Calculated properties

Crystal, Case, Theory, Remark, Result
Ga on As's site near the interface of Al2O3 on In0.5Ga0.5As(110), "5.1 Å into the In0.5Ga0.5As from interface 1, the upper (110) face of In0.5Ga0.5As against Al2O3, at a site bonded to 2 Ga + 2 In", HISS, one site in one model; one charge is only metastable; the same calculation in HSE06 missed its lab check, "ε(+2/+1) − E_VBM, In₀.₅Ga₀.₅As -0.21 eV"
phosphorus vacancy near the heterointerface of pseudomorphic In₀.₅Ga₀.₅As grown on InP(001), 2.3 Å into the InP from interface 1, HSE, one site in one model; one charge is only metastable; this method missed its lab check, "ε(+3/+2) − E_VBM, In₀.₅Ga₀.₅As -0.01 eV; ε(+3/+1) − E_VBM, In₀.₅Ga₀.₅As -0.24 eV; ε(+2/+1) − E_VBM, In₀.₅Ga₀.₅As -0.48 eV; ε(+1/0) − E_VBM, In₀.₅Ga₀.₅As 0.67 eV; ε(+1/-1) − E_VBM, In₀.₅Ga₀.₅As 0.59 eV"